First-principles data

r²SCAN run on W_Ru substitutional defect at the coincidence-site interface of RuAl(110) and TiN(111) with N termination of TiN, on the most strongly compressed Ru site, 1.64 nm²/solute, 13:21 matched surface cells, rotated 11.3°, TiN strained by 1.7%/-1.2% (remark: not checked against measurements; an idealized interface, with no sites tried inside the TiN) finished: energy change on moving the solute from a substitutional site in bulk RuAl to the segregation site = -0.74 eV
GGA-PBEsol run on Mn substituting for Ru at the Σ9 (221)[1-10] symmetric tilt grain boundary in CsCl-type RuAl, one solute atom per 0.80 nm² (remark: not checked against measurements) finished: impurity segregation energy at the most favourable site with respect to a substitutional lattice site in bulk RuAl (negative = exothermic) = -0.30 eV